Compound, System, Functional, Remark, Result
gaseous Ti(NEt2), name: (diethylamido)titanium, ωB97M-V//ωB97X-D3(BJ), "the doublet is spin-contaminated, so the true gap may differ much; a ground state's spin is unsure", electronic spin-state splitting E_doublet − E_quartet 0.12 eV
gas-phase reaction YH3 + NH3 → YH2(NH2) + H2, -, PBE0-D3(BJ), -, "absolute wavenumber of the transition state's imaginary normal mode 1076 cm-1; N···H separation in the TS structure for the bond undergoing scission 1.388 Å; Y···H separation in the TS structure for the bond undergoing scission 2.167 Å; length of the incipient H-H bond at the saddle point 1.014 Å; r‡(Y···N), forming 2.234 Å"
a-SiO2 with a surface OH coverage of 4.1 per nm², "reaction C5H9O2* + H2O → tBuCOOH + OH* at a full inhibitor layer of pivalic acid (bound by tBuCOOH + OH* → C5H9O2* + H2O; 2.8 per nm²), 1.45 nm² cell, gas at 10 Pa", transition-state theory on optB88-vdW//r2SCAN+rVV10, r2SCAN+rVV10 missed its lab check on layers' densities and losses; a higher saddle may lie on the way; one patch of a glass that a learned potential made; the slab has a lower form, "Arrhenius activation energy referenced to the adsorbed state at 250 °C 0.77 eV; log10 of the rate constant from the adsorbed state in s⁻¹ at 250 °C 3.1; lg(k_rev/s⁻¹), T = 250 °C 5.5; log10 of the reaction probability at 250 °C -7.2"
"initially clean MgO(100) with 0.7 nm⁻² of O replaced, each by 2 Br", 1.41 nm² cell, r2SCAN+rVV10, -, valence band maximum of the slab's upper half relative to vacuum -5.78 eV; conduction band minimum of the slab's upper half relative to vacuum -1.92 eV